DFT results

| formula | symmetry | case | method | result |
|---|---|---|---|---|
| tetragonal Ga$_{8}$Mn$_{4}$Sc | I4/mmm | double counting: fixed, bands: pbesol, kelvin: 600 | PBEsol+DMFT at 600 K with a fixed double counting, paramagnetic | calculated paramagnetic-phase band gap from dynamical mean-field theory 0.0 eV; largest long-lived local moment along one axis in paramagnetic DMFT 2.05 Bohr magnetons; largest single-axis instantaneous local moment from dynamical mean-field theory 2.70 Bohr magnetons |
| monoclinic Ni$_{8}$Sr$_{3}$B$_{8}$ | C2/m | - | PBEsol+DMFT at 600 K with a fixed double counting, paramagnetic | calculated paramagnetic-phase band gap from dynamical mean-field theory 0.0 eV; DMFT mass enhancement 1.17; DMFT-calculated electronic heat capacity coefficient per f.u. 17.4 mJ/(mol K²); largest single-axis instantaneous local moment from dynamical mean-field theory 1.04 Bohr magnetons; largest long-lived local moment along one axis in paramagnetic DMFT 0.06 Bohr magnetons |
| hexagonal Tc$_{6}$Ba$_{5}$O$_{18}$ | P$\bar{6}$m2 | double counting: following, bands: r2scan, kelvin: 600 | r2SCAN+DMFT at 600 K, paramagnetic | calculated paramagnetic-phase band gap from dynamical mean-field theory 0.0 eV; instantaneous local moment from dynamical mean-field theory 2.29 Bohr magnetons |
| tetragonal Pd$_{13}$Co$_{2}$Ti$_{2}$Hf$_{3}$ | P4/mmm | double counting: fixed, bands: pbesol, kelvin: 600 | PBEsol+DMFT at 600 K with a fixed double counting, paramagnetic | calculated paramagnetic-phase band gap from dynamical mean-field theory 0.0 eV; DMFT mass enhancement 2.01; DMFT-calculated electronic heat capacity coefficient per f.u. 47.8 mJ/(mol K²); largest long-lived local moment along one axis in paramagnetic DMFT 0.68 Bohr magnetons; largest single-axis instantaneous local moment from dynamical mean-field theory 1.61 Bohr magnetons |